DFT results

Crystal	Space group	Case	Functional	Remark	top zone-centre optical mode [cm-1]
Y2Te2S	No. 166	on the lattice of Bi2Te2S	LDA	without LO-TO splitting	223